* a-Ga-Zn-O (cation ratio Ga:Zn = 1:5), O atom (bonded to 4 Zn; 3.09 Å from the defect) at interstitial H (charge -1; as a hydroxyl; nearest metals Zn at 2.2 Å, Zn at 2.4 Å, Zn at 2.4 Å, Zn at 2.4 Å and Zn at 2.8 Å): LAK on r2SCAN geometries (remark: such values missed their lab check; a learned potential made the glass; it may ionize in a larger cell; metals trap two of the electrons, and in HSE06 such forms are almost never as stable as charge +1; includes a lasting rearrangement of the glass) quadrupole coupling C_Q of ¹⁷O 0.97 MHz
* reaction Mo(CH2CHCH2)Cp(CO)2* → Mo(CH2CHCH)Cp(CO)2* + H* on Mo(110) precovered with 11.4 O per nm², surface cell area 1.75 nm²: RPBE//rev-vdW-DF2 (remark: the layer rearranges into a higher form than its reference, and a lower one may exist; the layer has a lower arrangement that the search missed; the reactant is unbound in this method, so this means little) activation barrier from the adsorbed reactant 0.33 eV
* c-indium(III) oxide, (Ti(In)–O(i)) defect complex, q = +1, point group C1: PBEsol at r2SCAN's lattice bond length O-O (at the defect) 1.453 Å
* zirconium silicate (ZrSiO4) (I41/amd), (P(Si)–Va(Zr)) defect complex, charge -1, C1 symmetry, local vibrational mode: the highest of 3 found about its light atoms, mainly a stretch of O-P: r2SCAN (remark: its lab check passed, but had no case like this) isotope shift of the harmonic wavenumber (¹⁸O in place of ¹⁶O at an O 1.50 Å from the defect's P) -30.9 cm-1
* bare RuAl(110), ordered monolayer of the sulfonic acid C12H26O3S (R-SO3H → RSO3* + ½ H2, R = dodecyl), 3.99 molecules per nm², 1 per cell: rev-vdW-DF2 (remark: not checked against measurements; r2SCAN+rVV10's magnetism here may be an artefact) reaction energy per molecule (from the uncoated surface and the gas, negative if favourable) -2.50 eV, reaction energy per area (from the uncoated surface and the gas, negative if favourable) -10.0 eV/nm², work function of the uncoated surface 4.97 eV
* zinc-blende gallium phosphide, point defect Pt(Ga), -2 charge state, S = 1/2, symmetry close to Cs: PBEsol on HSE06 geometries net spin on all the Ga atoms 0.17 electrons, net spin on all the P atoms 0.50 electrons, net spin on all the Pt atoms 0.33 electrons
* hydrogen adatom on Si-terminated NbSi2(10-12) bearing 9.8 preadsorbed hydrogen atoms per square nanometre, surface cell area 1.53 nm²: optB88-vdW//rev-vdW-DF2 (remark: the same calculation in rev-vdW-DF2 missed its lab check on clean surfaces) formation energy (against H2(g)) -0.20 eV, change in adsorption energy from the clean surface (positive if weaker) 0.23 eV
* β-Ga2O3(010), fluorinated and reconstructed, carrying terminal plus bridging F after substitution of 2.2 O per nm² by 2 F apiece, reaction O(surface) + F2(g) → 2 F(surface) + 1/2 O2(g), 1.37 nm² surface cell: r2SCAN+rVV10 (remark: not checked against measurements; a rebuilt layer, which a real surface needn't reach) mean reaction energy (from zero up to this coverage) -4.08 eV
* gaseous ReS3, name: rhenium trisulfide: binary-encounter-Bethe (BEB) theory on Hartree-Fock orbitals with an ωB97M-V threshold (remark: not checked against measurements; its ionization threshold is unsure) total electron-impact ionization cross section at 10 eV 0.125 Å²
* one F atom on free-standing pristine monolayer 1H-WSe2: RPBE-D3(0) on r2SCAN+rVV10 geometries (remark: r2SCAN+rVV10 missed the one such barrier measured; the atom probably desorbs more easily than it passes; partly strain, at r2SCAN+rVV10's lattice constant) barrier to pass through the sheet from where it lands 3.44 eV
* Al7BN8 (Cm), point defect Ru(Al), alloy with ordered site occupancy, 4b crystallographic site with 4 adjacent nitrogen atoms, 1.90 Å away on average: r2SCAN distance from the Ru atom to its nearest neighbour, N (charge 0) 2.00 Å, displacement of the Ru atom from the lattice site (charge 0) 0.25 Å, distance from the Ru atom to its nearest neighbour, N (charge -1) 2.10 Å, displacement of the Ru atom from the lattice site (charge -1) 0.35 Å
* elementary step SiH3N(CH3)2* → SiH2N(CH3)2* + H* on Mo3Si(110) (Si termination) with CO pre-adsorbed at 3.0 per nm², surface cell area 1.35 nm²: harmonic transition-state theory on RPBE//rev-vdW-DF2 (remark: may be too fast, as any rise to the separated fragments isn't counted) log10 of the forward rate constant in s⁻¹ (200 °C) 13.0, log10 of the forward rate constant in s⁻¹ (300 °C) 13.1, log10 of the forward rate constant in s⁻¹ (400 °C) 13.1, log10 of the reaction probability per collision from the gas (300 °C, if the layer doesn't block it) 0.0
* aqueous [Ta(C2H4O2)(OH)4]⁻ ion, octahedral, singlet, ligand bound by 2 alcohol O; ligand, in any protonation state: ethylene glycol: B3LYP-D4/C-PCM with 12 explicit outer waters mean bond length from Ta to the ligand's alcohol O 2.030 Å, mean bond length from Ta to hydroxide 1.995 Å, number of hydrogen bonds donated to the outer waters 4, number of hydrogen bonds accepted from the outer waters 7
* SiH3SiH2SiH2 on Co/Si-terminated CoSi(100) with 1.3 iPr-amd nm⁻² preadsorbed, 1.56 nm² cell, iPr-amd: N,N'-diisopropylacetamidinate: optB88-vdW//rev-vdW-DF2 (remark: the same calculation in rev-vdW-DF2 missed its lab check on clean surfaces) formation energy (against SiH4(g) and H2(g)) -2.44 eV
* α-aluminum oxide (R-3c), point defect Ca(Al), charge 0, spin 1/2, about C1 symmetry, nucleus: Al with 6 O at 1.80 to 2.15 Å, 1.86 Å from the atom with the most spin: PBEsol on HSE06 geometries quadrupole coupling eQVzz/h of ²⁷Al -6.66 MHz, net spin on the atom (in its Voronoi cell) -0.002 electrons
* baddeleyite (zirconium dioxide), (Ga(Zr)–Ga(Zr)) defect complex, charge -1, spin 1/2, about C1 symmetry, nucleus: O with 4 Zr at 2.15 to 2.29 Å, 2.85 Å from the atom with the most spin: HSE06 (remark: this charge is never the stable one) isotropic ¹⁷O hyperfine coupling a -3.37 MHz, axial ¹⁷O hyperfine coupling b (A∥ = a + 2b) -2.86 MHz, quadrupole coupling eQVzz/h of ¹⁷O 0.67 MHz, field-gradient asymmetry η 0.85, net spin on the atom (in its Voronoi cell) 0.014 electrons, net s spin on the atom (in its PAW sphere) 0.001 electrons